DFT results

Calculations on ScCuSnS<sub>3</sub> (space group P2<sub>1</sub>/m, #11) with r2SCAN yield a unit-cell parameter a of 3.849 Å, a lattice parameter b of 9.764 Å and a lattice parameter c of 6.661 Å.
Calculations on an In-for-Si substitution (InSi) (site 4 of 5) in SnSi<sub>9</sub> (space group Cm, #8) (1-in-45 replacement) with r2SCAN yield a unit-cell parameter a of 6.829 Å, a lattice parameter b of 19.71 Å, a lattice parameter c of 3.931 Å, a doped-site bond distance d<sub>avg</sub>, averaged over the 4 nearest neighbours of 2.584 Å and a volumetric strain based on volume per atom of 1.025 %.
Calculations on Mn substituting for Ag (6-fold site) in Ag4TeO4S (space group P213) (1 in 16) with PBEsol (remark: doubtful: the moment doesn't fit the electron count, so bands are partly filled on this k-mesh) yield a M<sub>tot</sub> per cell of 4.25 Bohr magnetons and a largest atomic spin magnetic moment of 3.783 Bohr magnetons.
With r2SCAN, we obtain for NbNO (space group I4<sub>1</sub>md, #109) a speed of sound (shear waves, polycrystal) of 3.513 km/s and an elastic-constant Debye temperature T<sub>D</sub> of 498.4 K.
Calculations on the (110) La<sub>6</sub>Co<sub>2</sub>N surface (space group C2/m, #12) (t<sub>film</sub> = 3.7 Å) with r2SCAN+rVV10+SOC (remark: doubtful: it includes the strain energy of another functional's geometry) yield a surface energy of 0.8 J/m^2.
With PET-OMat-S (machine-learned potential), we obtain for Au substituting for Pd (12-fold site) in PdNi2Ge2 (space group P1) (1 in 6) an energy of substitution of 1.0 eV.
With r2SCAN, we obtain for a neutral Mg vacancy (VMg) (8-fold site) in Mg<sub>3</sub>Pd<sub>4</sub>Sb (space group R-3m, #166) (32-atom host supercell) an average displacement of first-nearest-neighbor atoms away from the defect site of 0.026 Å and a maximum host-atom displacement Δr<sub>max</sub> of 0.060 Å.
Calculations on the (010) LuH<sub>2</sub>O<sub>2</sub>Cl surface (space group P2<sub>1</sub>/m, #11) (t<sub>film</sub> = 5.2 Å) with optB88-vdW yield an electron affinity of 3.1 eV.